Simulation summary

gaseous Cu(MeCp)2, name: bis(methylcyclopentadienyl)copper / G0W0@ωB97X-D3(BJ)//ωB97X-D3(BJ) (remark: not checked against measurements) / binding energy of occupied level 25 (counted from the highest, with levels of like energy grouped): 13.3 eV / binding energy of occupied level 26 (counted from the highest, with levels of like energy grouped): 13.8 eV / binding energy of occupied level 27 (counted from the highest, with levels of like energy grouped): 14.2 eV / binding energy of occupied level 28 (counted from the highest, with levels of like energy grouped): 14.5 eV / binding energy of occupied level 29 (counted from the highest, with levels of like energy grouped): 14.7 eV / binding energy of occupied level 30 (counted from the highest, with levels of like energy grouped): 16.5 eV
gaseous Mo(EtCp)(CO)2, name: dicarbonyl(ethylcyclopentadienyl)molybdenum / G0W0@ωB97X-D3(BJ)//ωB97X-D3(BJ) (remark: not checked against measurements) / binding energy of occupied level 25 (counted from the highest, with levels of like energy grouped): 22.7 eV / binding energy of occupied level 26 (counted from the highest, with levels of like energy grouped): 24.9 eV / binding energy of occupied level 27 (counted from the highest, with levels of like energy grouped): 27.2 eV / binding energy of occupied level 28 (counted from the highest, with levels of like energy grouped): 33.2 eV